Simulation summary

crystal, symmetry, functional, magnetic moment [μB/atom]
KNpVBr6, P-31c, r2SCAN+U, 0.78
Fe5Pd2Pt5, C2/m, r²SCAN, 1.53
Ti4Zn3, P6/mmm, r²SCAN, 0.14
Sc4SnSiN, Cmcm, r²SCAN, 0.10